Task: estimate the r2SCAN+rVV10 result for the reaction N-H* + N-Al(NH2)2* → (N)2Al(NH2)* + NH3 (condensation; following N-H* + AlMe3 → N-AlMe2* + CH4 and then N-AlMe2* + NH3 → N-AlMe(NH2)* + CH4 and then N-AlMe(NH2)* + NH3 → N-Al(NH2)2* + CH4; the grafted Al is bonded to one N and two NH2 of the surface) on β-phase Si3N4(0001) at coverages of 6.0 NH2 nm⁻² and 6.0 NH nm⁻² (1.50 nm² cell).
Answer: top of the slab's occupied states referenced to vacuum after the step once any gaseous product has left -4.17 eV, slab ε_LUMO referenced to the vacuum level (after the step, any evolved gas removed) -0.74 eV and post-step minus pre-step surface dipole moment per cell (outward positive, any released gas excluded) 0.21 e Å

Q: What does G0W0 from r2SCAN + r2SCAN relaxation energies give for platinum at an interstitial site in zircon (ZrSiO4) (remark: a lower state may be missing; spin-orbit coupling matters here, and is left out; less sure for a partly filled d or f shell; a charge may not be stable; the host's gap may be too narrow; not converged with the cell's size; not checked against measurements)?
A: The trap level Et − Ev (+2/+1) is 3.04 eV and the trap level Et − Ev (+1/0) is 3.14 eV.

Task: estimate the ωB97M-V//ωB97X-D3(BJ) result for the ligand redistribution ZnCl2(g) + SiH(CH3)3(g) → ZnHCl(g) + SiCl(CH3)3(g).
Answer: Eckart tunneling correction factor for the highest transition state at 100 °C 1, Eckart tunneling correction factor for the highest transition state at 200 °C 1, Eckart tunneling correction factor for the highest transition state at 300 °C 1 and Eckart tunneling correction factor for the highest transition state at 400 °C 1

Q: What does HSE06 on r2SCAN geometries give for an O atom (bonded to 1 Ga and 2 Zn; 3.36 Å from the defect) at an O vacancy holding one H (charge -1; as H on metal; the missing O was bonded to 4 Zn; nearest metals Zn at 1.6 Å, Zn at 1.8 Å, Zn at 1.8 Å, Zn at 2.5 Å and Zn at 3.4 Å) in amorphous Ga-Zn oxide (Ga:Zn = 1:5) (remark: such values missed their lab check; a learned potential made the glass; metals trap two of the electrons, and in HSE06 such forms are almost never as stable as charge +1)?
A: The ¹⁷O quadrupole coupling constant (C_Q) is 4.56 MHz.

Q: What does HISS give for a defect pair of gallium-site iron and a missing gallium atom in wurtzite gallium mononitride [P63mc, #186] (net spin 3 μB at charge +1 and 2 μB at charge 0) (remark: the spin is unsure; may be a broken-symmetry spin state; the carrier's state changes on the way, so the curve is extrapolated; the carrier changes its orbital on the way; such barriers missed their lab check, and real ones can be far lower)?
A: The Marcus barrier height for electron trapping at the defect with charge +1 is 1.78 eV.

Q: What does r2SCAN with HSE06 band edges give for interstitial Mg in zinc-blende ZnS [F-43m] (with the pure elements as reservoirs) (remark: a lower state may be missing; not checked against measurements)?
A: The E_form (EF at midgap) is 0.76 eV and the most stable charge state with the Fermi level at midgap is 2 e.

Q: What does r2SCAN give for the recoil ejection of H from the surface of Si(110), with one H on each top Si atom, then modified (added HF: 4.8 per nm²) (kick along the outward normal to the H atom, which has 1 H-Si bond to the surface and lies 0.05 Å below the highest atom, 1.25 nm² cell at 0 K) (remark: Bader's method divides the host's own bonds unreliably)?
A: The pre-recoil average Bader net charge of the silicon atoms bonded to it is 1.91 e.

Task: estimate the r2SCAN result for a Zn atom (bonded to 5 O; 3.93 Å from the defect) at an O vacancy (charge +2; the missing O was bonded to 3 Zn; nearest metals Zn at 1.8 Å, Zn at 1.9 Å, Ga at 3.0 Å, Ga at 3.1 Å and Ga at 3.2 Å) in a-GaZnO (Ga:Zn = 1:2) (remark: such values missed their lab check; a learned potential made the glass; includes a lasting rearrangement of the glass; the sign means little, as η is near 1).
Answer: C_Q(⁶⁷Zn) 12.6 MHz and ηQ 0.92

Q: What does RPBE on r2SCAN geometries give for iron diffusion by exchange with a vacancy in tantalum(IV) carbide [Fm-3m, #225] (on C's site, paired with a vacancy of C) (remark: not checked against measurements; activation energies built on it missed their lab check)?
A: The barrier to long-range 3D migration is 2.14 eV and the maximum saddle-point energy of the dopant-moving jumps, with the lowest dopant–vacancy pair as zero is 1.29 eV.

Q: What does optB86b-vdW give for a single ZrSe2 sheet placed on a single polar sheet of CuBiP2Se6 (√3×√3 on 1×1 cells, rotated by 30°, the polar layer strained to fit, the polar layer's dipole towards ZrSe2, which lies on its side with the Cu) (remark: not checked against measurements)?
A: The CBM of ZrSe2 relative to the CBM of the polar layer is -0.839 eV and the energy of the ZrSe2 conduction band bottom minus the vacuum energy under the polar layer is -5.472 eV.

Q: What does HSE06 at r2SCAN's lattice give for a defect pair of tellurium-site arsenic and tellurium-site phosphorus in zincblende cadmium(II) telluride [F-43m, #216] (charge +1, Cs symmetry)?
A: The length of the P–As bond at the defect center in a supercell of 64 lattice sites with single-k-point sampling is 2.297 angstrom.

Q: What does harmonic transition-state theory on rev-vdW-DF2 give for the reaction Ni(CH2CHCH2)(Cp)* → Ni(CH2CHCH2)* + (Cp)* on Ni/Si-terminated NiSi(111) precovered with 2.6 Si per nm² (1.16 nm² cell) (remark: this method missed its lab check on clean surfaces' barriers; DFT didn't follow the whole path; may be too fast, as any rise to the separated fragments isn't counted)?
A: The log10 of the forward rate coefficient in s⁻¹ at 200 °C is 3.6, the log10 of the forward rate coefficient in s⁻¹ at 300 °C is 5.3 and the log10 of the forward rate coefficient in s⁻¹ at 400 °C is 6.5.

Q: What does r2SCAN ΔSCF give for a defect pair of boron-site aluminum and a boron-on-nitrogen antisite defect in h-boron nitride [P63/mmc, #194] (at the measured lattice, charge 0, atom: B with 2 B at 1.56 Å and 1 Al at 2.09 Å, part of the defect) (remark: such values missed their lab check, which had only other elements)?
A: The B 1s core-level shift relative to the perfect crystal is -2.93 eV, the initial-state contribution to the B 1s core-level shift relative to the perfect crystal is -1.87 eV and the final-state contribution to the B 1s core-level shift relative to the perfect crystal is -1.06 eV.

Q: What does transition-state theory with Eckart tunneling on PBE0-D3(BJ)//ωB97X-D3(BJ) give for the ligand redistribution SiF3CH3(g) + Al(CH3)3(g) → SiF2(CH3)2(g) + Al(CH3)2F(g) (remark: not checked against measurements)?
A: The log10 of the high-pressure-limit rate constant (cm³ molecule⁻¹ s⁻¹) at 100 °C is -22.3, the log10 of the high-pressure-limit rate constant (cm³ molecule⁻¹ s⁻¹) at 200 °C is -20.8, the log10 of the high-pressure-limit rate constant (cm³ molecule⁻¹ s⁻¹) at 300 °C is -19.8 and the log10 of the high-pressure-limit rate constant (cm³ molecule⁻¹ s⁻¹) at 400 °C is -19.0.

Q: What does r2SCAN+rVV10 give for a neutral P atom on N's site in H-terminated GaN(000-1) (H on three top atoms in four, 1.05 nm² cell) (remark: this method missed its lab check)?
A: The E_seg from atomic layer 5 to a covered surface-layer site (negative if favourable) is -0.41 eV, the segregation energy from the fifth atomic layer to a threefold top-layer site (negative if favourable) is -1.99 eV and the segregation energy E_seg in the third atomic layer relative to the fifth (negative if favourable) is -0.28 eV.

Q: What does r2SCAN+rVV10 give for SrHfO3 (perovskite, 8 f.u.) with In-for-Hf substitution (×2) and O vacancy (×1) (lowest arrangement found, stress-free, space group Pm) (remark: not checked against measurements)?
A: The ECN of Hf is 6, the largest Hf displacement magnitude u_max from ideal positions is 0.04 angstrom, the mean indium–ligand distance is 2.093 angstrom, the shortest In–X bond (X = any bonded atom) is 2.027 angstrom, the ECN of In is 5 and the largest In displacement magnitude u_max from ideal positions is 0.10 angstrom.

Task: estimate the rev-vdW-DF2 result for the band of the O-H stretch of OH bonded to Si (one mode per cell) at the reacting site before the step O-Hf(C5H5)(OH)2* + H2O → O-Hf(OH)3* + CpH (earlier: HfCp(NMe2)3 binds at O-H and loses NMe2 as HNMe2, then H2O replaces the grafted group's NMe2 with OH, releasing HNMe2 (twice)) on α-cristobalite SiO2(101) with 4.9 single silanols per nm² (1.6 nm² cell) (remark: such values missed their lab check in r2SCAN+rVV10).
Answer: ω_harm 3635 cm-1

Task: estimate the HSE06 on r2SCAN geometries result for an O atom (bonded to 3 Ga; 2.85 Å from the defect) at an O vacancy (charge +2; the missing O was bonded to 2 In and 2 Ga; nearest metals Ga at 2.1 Å, In at 2.3 Å, Ga at 2.4 Å, In at 2.7 Å and Ga at 3.3 Å) in In-Ga-Zn oxide (amorphous, 2:3:1 metal atomic ratio) (remark: such values missed their lab check; a learned potential made the glass).
Answer: ¹⁷O quadrupole coupling constant (C_Q) 6.35 MHz

Task: estimate the G0W0@ωB97X-D3(BJ)//ωB97X-D3(BJ) result for gaseous InMeEt (name: ethyl(methyl)indium) (remark: not checked against measurements).
Answer: IE of occupied level 7, numbered from the top with degenerate levels merged 12.8 eV, IE of occupied level 8, numbered from the top with degenerate levels merged 13.6 eV, IE of occupied level 9, numbered from the top with degenerate levels merged 14.6 eV, IE of occupied level 10, numbered from the top with degenerate levels merged 15.1 eV, IE of occupied level 11, numbered from the top with degenerate levels merged 19.8 eV and IE of occupied level 12, numbered from the top with degenerate levels merged 21.4 eV

Task: estimate the PBEsol result for N diffusion along the Σ3 (112)[1-10] symmetric tilt grain boundary in fcc Ir (remark: the same calculation in r2SCAN missed its lab check).
Answer: energy difference between substitutional N and the most stable state of N there 0.81 eV and energy penalty for interstitial occupancy by N relative to its most stable state there 0.00 eV

Task: estimate the rev-vdW-DF2 on r2SCAN+rVV10 geometries result for the reaction Hf-O + H2S → Hf-SH + H-O of one molecule with one Hf-O bond in amorphous phase of HfO2 (at one 2.12 Å bond picked for a low transition state, with the attacked Hf bonded to 7 O, and the leaving O to 3 Hf at angles of 103° and 141° to the bond) (remark: the same calculation in r2SCAN+rVV10 missed its lab check on reaction energies; a learned potential made the glass; other bonds change too; the search is unsure in glasses with a metal; the attacked bond doesn't fully break).
Answer: energy of the product minus that of the free molecule plus the empty glass 0.84 eV

Task: estimate the r2SCAN+rVV10 result for layered perovskite Sr5Ti4O13 (Ruddlesden-Popper type) with Ba occupying 2 of the Sr sites in every 2 formula units (lowest arrangement found, stress-free, space group Cm) (remark: not checked against measurements).
Answer: calculated band-gap energy 2.11 eV

Q: What does HSE06 ΔSCF on r2SCAN+rVV10 geometries give for a surface Ge atom (bonded to 3 Ge, and to N of the adsorbate; 0.5 Å below the adsorbate-free surface's top heavy atom; one of 2 alike) beside intact adsorbed Sn(NMe2)4 on bare Ge(100) slab with p(2×2) dimer buckling (coverage 0.78 per nm²) (remark: its lab check passed, but had no case like this; a 3p hole stands in for the 3d one; at best metastable, as a reacted form is lower)?
A: The Ge 3d5/2 binding energy (referenced to the vacuum level of the adsorbate-free surface, calibrated to one measured line) is 34.25 eV and the binding energy offset of the germanium 3d5/2 photoemission peak from the substrate's own peak is 0.43 eV.

Q: What does rev-vdW-DF2 give for SiH2N(C(CH3)(NCH3))(CH3)* → Me-amd* + SiH2* on the Co/Si-terminated CoSi2(110) surface (Me-amd: N,N'-dimethylacetamidinate) (remark: not checked against measurements)?
A: The ΔEr (each adsorbed species calculated separately) is -0.15 eV.